Simulation summary

Q: What does r²SCAN give for an O atom (bonded to 2 Ga and 1 Zn; 2.98 Å from the defect) at interstitial H (charge -1; as a hydroxyl; nearest metals Zn at 2.4 Å, Zn at 2.5 Å, Zn at 2.6 Å, In at 3.3 Å and Ga at 3.4 Å) in low-density amorphous structure of InGaZnO4 at 5.53 grams per cubic centimetre (remark: not checked against measurements; a learned potential made the glass; it may ionize in a larger cell; metals trap two of the electrons, and in HSE06 such forms are almost never as stable as charge +1; includes a lasting rearrangement of the glass; without the cell's charged background, about 0.2 eV higher per unit of positive charge; with the core hole its sign may differ)?
A: The O 1s binding energy shift in the initial-state approximation, relative to the O mean in the pristine film is 0.40 eV and the initial-state ΔBE(O 1s) vs. the same atom without the defect is -0.01 eV.